copper(I) iodide (CuI) (C2/m, #12); rVV10; average Cu-site bond length (4 nearest neighbors): 2.562 Å
CsRbCu2BrCl3 (Cm); hybrid DFT (HSE06); average Cu-site bond length (4 nearest neighbors): 2.419 Å
Cu2Sn2AsBiSb2 (C2, #5); DFT (r2SCAN); average Cu-site bond length (4 nearest neighbors): 2.543 Å
CuSiS3 (C2/m, #12); r2SCAN+rVV10; average Cu-site bond length (4 nearest neighbors): 2.309 Å